Q: What does HSE06 give for CuGaC4P2N2 in Cmm2 (remark: doubtful: it includes the strain energy of another functional's geometry)?
A: The mixing energy relative to CuGaC4N4 and CuGaC4P4 in the P-43m structure is -39.79 meV atom⁻¹.